1. tetragonal GaZn2CuTe4 in No. 121, wavelength: 450, thickness: 1000, diameter: 30, bias: 2, gap: HSE06, bands: semilocal: a photodiode's simulation (drift-diffusion, with HSE06's gap and AMSET on r2SCAN's bands) photodetector bandwidth 27.71 GHz, QE at 450 nm 100 %, bandwidth × quantum efficiency 27.71 GHz, saturation photocurrent density 2411.9 A/cm²